DFT results

Calculations on an In atom (bonded to 7 O at 2.16 to 2.32 Å) in amorphous ternary oxide containing indium and gallium in a mole ratio of 1 to 2 (pristine, quenched model 6) with LAK on r²SCAN geometries (remark: such values missed their lab check, which had only other elements; a learned potential made the glass) yield a ¹¹⁵In nuclear quadrupole coupling constant (C_Q) of -69 MHz.
With r²SCAN+rVV10, we obtain for a wurtzite Al0.67Sc0.33N(0001) thin-film capacitor with its top and bottom Mo(110) electrodes shorted together (8 cation planes thick, ordered alloy with zigzag chains of the rarer cation, bcc Mo strained to fit the film, single domain, with 1/3 F added for each outermost cation at its top interface, polarized away from the top interface, at the interface that the polarization points away from) (remark: not checked against measurements; an interface reacted) a distance along the interface normal from the film's last cations to the 1st electrode layer of 2.62 Å, an electrode rumpling (first atomic layer) of 0.19 Å, a Bader charge summed over the near half of the electrode, per interface area of 4.81 e/nm², an average net Bader charge of the outermost F in the film of -0.89 e, an average net Bader charge of the outermost N in the film of -1.89 e and a largest outward offset of the film's F from its terminal cation layer of -0.30 Å.